Computed values

crystal, symmetry, experiment, functional, remark, formation energy per atom [eV/atom]
Al2 C3 Mo5, R-3m, -, PBEsol, -, -0.15
H6 Mg2 Pb1, P-31m, -, HSE06, -, 0.05
BSe, P63/mmc, -, HSE06, doubtful: it includes the strain energy of another functional's geometry, 1.13
Pd2Sb, Cmc21, -, HSE06, -, -0.66
MgHg2ZnSe4, Ama2, -, r2SCAN, doubtful: it includes the strain energy of another functional's geometry, -0.67
Co2 F6 Mg1, P-31m, -, r2SCAN, doubtful: it relaxed to a cell whose proportions differ from the given one's by over 8%, -2.78
Mn3 Sn1, Pm-3m, -, PET-OMat-S (machine-learned potential), not the ground state, 0.12
Ca1 Cu2 Mg1 P2, P-3m1, -, optPBE-vdW, -, -0.68
Cl5 Cs2 O1 Ta1, I4mm, -, PBEsol, -, -1.96
Nb1 S1 Te3 Zr1, P3m1, -, r²SCAN+rVV10, -, -0.89
Ga4 S1 Se1 Te2, R3m, -, rVV10, -, -0.44
NbSiC2, R3m, -, r2SCAN, -, 0.02
Cl4 Sb4 Se3 Te1, P3m1, -, LDA, -, -0.58
Nb4Sn3, I4/mmm, -, PET-OMat-S (machine-learned potential), -, -0.12
Be1 Ge2 Hg1 P4, I-4, -, TM, -, -0.06
rutile-type zirconium oxide, P42/mnm, "ZrO2 (phase not stated): formation enthalpy = -1100 kJ/mol, or -3.7 eV/atom (293 K)", N12, -, -3.38